Q: What does r2SCAN give for an extra Rh atom in borosilicate glass with four B to 15 Si (charge +1, mean over cells) (remark: the glass is a bond-switching model)?
A: The Bader charge of rhodium (Rh) at the saddle point of the diffusion hop is 0.79 e, the net spin moment at the transition state of migration is 2 Bohr magnetons, the nearest-neighbour distance of Rh at the migration saddle point is 2.29 angstrom and the saddle-point strain energy of the amorphous network during migration is 0.45 eV.

Q: What does r2SCAN on r2SCAN+rVV10 geometries give for a surface Rh atom (bonded to H and 9 Rh; level with the adsorbate-free surface's top heavy atom; one of 2 alike) beside the adsorbed product of the step Me* → CH2* + H* (earlier: Me is adsorbed alone) on bare Rh(111) (coverage 1.01 per nm²) (remark: the product may have lower forms)?
A: The ground-state QTAIM charge of Rh is -0.02 e and the Bader atomic charge q(Rh) in the core-hole final state, hole charge counted is -0.14 e.